Calculated properties

formula; system; functional; remark; electric quadrupole coupling constant C_Q of the O-17 nucleus [MHz]
amorphous Ga-Zn oxide (Ga:Zn = 2:1); O atom (bonded to 3 Ga at 1.86 to 1.92 Å), defect-free, quenched sample 5; HSE06 on r2SCAN geometries; "such values missed their lab check; a learned potential made the glass"; 5.45
amorphous In-Ga oxide (In:Ga = 1:5); O atom (bonded to 3 Ga at 1.87 to 1.92 Å), defect-free, quenched sample 6; HSE06 on r2SCAN geometries; "such values missed their lab check; a learned potential made the glass"; 4.92